Computed values

Q: What does r2SCAN+rVV10 give for SrAl2Sb2 (R-3m, rhombohedral)?
A: The dNN(Al–Al) is 2.54 angstrom, the minimum aluminum–antimony bond distance d_min is 2.73 angstrom and the minimum strontium–antimony bond distance d_min is 3.34 angstrom.

Q: What does r2SCAN meta-GGA give for Ta4Mo3Rh (Pmmm)?
A: The shear modulus is 96.8 GPa, the elastic modulus (E) is 257 GPa, the negative ratio of transverse to axial strain is 0.33, the calculated density is 14.1 g/cc, the bulk modulus −V(∂P/∂V) is 245 GPa and the AU is 0.30.